Simulation summary

[RPBE on r2SCAN geometries] Ta2N (P-31m), Cr migration by the interstitial mechanism (remark: not checked against measurements): migration barrier (within the (001) plane) = 0.82 eV, migration barrier (in all three dimensions) = 0.88 eV, solution energy at the highest saddle (against bulk Cr) = 6.97 eV, energy of the true interstitial above the lowest form, where it takes a host atom's site = 0.07 eV, migration barrier as a true interstitial, never resting on a host atom's site = 0.75 eV
[RPBE on r2SCAN geometries] Ta2C (No. 164), zinc diffusion via vacancies, substituting for Ta, as a complex with a vacant Ta site (remark: not checked against measurements; activation energies built on it missed their lab check): migration barrier (within the (001) plane) = 3.54 eV, upper bound on the migration barrier (in all three dimensions) = 5.43 eV, top of the highest hop in which the guest moves (above the lowest guest-vacancy pair) = 1.51 eV
[PBEsol on r2SCAN geometries] V2AlC (No. 194), Ti_i migration (remark: not checked against measurements): migration barrier (within the (001) plane) = 1.17 eV, upper bound on the migration barrier (in all three dimensions) = 3.99 eV, solution energy at the highest saddle (against bulk Ti) = 4.89 eV, energy of the true interstitial above the lowest form, where it takes a host atom's site = 0.67 eV, migration barrier as a true interstitial, never resting on a host atom's site = 0.71 eV
[RPBE on r2SCAN geometries] WC (P-6m2), Zn migration by the interstitial mechanism (remark: not checked against measurements): migration barrier (within the (001) plane) = 2.78 eV, upper bound on the migration barrier (in all three dimensions) = 5.37 eV, solution energy at the highest saddle (against bulk Zn) = 10.27 eV